DFT results

Q: What does ωB97M-V//r2SCAN+rVV10 give for the reaction O-GaEt2* + O3 → O-GaEt(CH2CH2-OOOH)* (oxidant's insertion; following O-H* + GaEt3 → O-GaEt2* + C2H6; the grafted Ga is bonded to one O and one OH of the surface) on hydroxylated (101) surface of α-cristobalite SiO2, 4.9 OH nm⁻², all single silanols (1.63 nm² simulation cell) (remark: not checked against measurements; a higher saddle may lie on the way; a lower path may exist; an electron probably moves on adsorption; one determinant describes ozone poorly; the surface has already gained unpaired spins)?
A: The activation energy with respect to the adsorbed reactant is 1.14 eV.

Task: estimate the r2SCAN+rVV10 result for a single palladium adatom at an A-type step, with its square microfacet, on Pt(111) (remark: this method missed its lab check on barriers; the slab's magnetism may be an artefact).
Answer: hopping activation energy on the upper side of the step, on the terrace 0.229 eV, Ea for hopping along the step foot 0.650 eV, descent saddle-point energy for the hop mechanism, relative to the upper-edge adsorption site 0.541 eV, additional step-edge barrier for hopping down, taken as descent saddle energy minus terrace saddle energy 0.177 eV, step-descent barrier by exchange, from the upper step edge 0.623 eV and ESB for descent by exchange (descent transition state relative to terrace transition state) 0.259 eV

Task: estimate the DFT (r2SCAN) result for the complex formed by a nitrogen substitutional on arsenic and a beryllium substitutional on gallium in zinc-blende GaAs [F-43m] (charge -1, atom: N with 1 Be at 1.77 Å and 3 Ga at 2.06 to 2.07 Å, part of the defect).
Answer: ground-state Bader charge of N -1.60 e

Q: What does rev-vdW-DF2 give for Cr atom adsorbed on the surface of a freestanding 1T-SnS2 monolayer (remark: at one charge the adatom has sunk in, nearly as a split interstitial; such values missed their lab check)?
A: The (+2/+1) double donor level above the valence band is -0.01 eV, the (+2/+1) double donor level below the conduction band is 1.49 eV and the CTL (+2/+1) w.r.t. vacuum is -6.96 eV.

Q: What does rev-vdW-DF2 with HSE06 band edges give for interstitial magnesium in ordered In0.25Al0.75As [P-43m] (ordered compound, μi set to the pure elements) (remark: a lower state may be missing; not checked against measurements)?
A: The formation energy for EF in the middle of the band gap is 1.22 eV and the equilibrium charge state for a mid-gap Fermi level is 2 e.

Q: What does r2SCAN+rVV10 give for the reaction O-GaMe2* + H2O → O-GaMe(OH)* + CH4 (co-reactant's ligand exchange; following O-H* + GaMe3 → O-GaMe2* + CH4; the grafted Ga is bonded to one O and one OH of the surface) on α-Al2O3(0001) hydroxylated to 15.3 bridging OH/nm² (computational cell spanning 1.37 nm^2)?
A: The TS bond length of the new H-C bond is 1.44 angstrom, the TS bond length of the new Ga-O bond is 2.00 angstrom, the TS bond length of the scissile O-H bond is 1.24 angstrom, the TS bond length of the scissile Ga-C bond is 2.27 angstrom and the TS imaginary frequency (lower bound) is 1305 1/cm.

Task: estimate the ωB97M-V//ωB97X-D3(BJ) result for the gas-phase dissociative ionization e⁻ + GaMe(NMe2) → GaMe + NMe2⁺ (rearranged) + 2 e⁻ (remark: not checked against measurements).
Answer: thermochemical reaction threshold ΔE(0 K) 7.22 eV

Q: What does PBEsol with a finer k-mesh on r2SCAN+rVV10 geometries give for a shorted capacitor of polar (Pca21) ZrO2 (001) between W(110) electrodes (8 cation planes thick, bcc W strained to fit the film, abrupt single-domain model, polarization counted from cubic fluorite, with 1/2 O removed for each outermost cation at its top interface, polarized toward the top interface) (remark: not checked against measurements; includes any change in the interface's reconstruction)?
A: The uncorrected reaction energy for oxygen loss from the stoichiometric interface, referred to O2 at 0 K is 4.44 eV per O removed.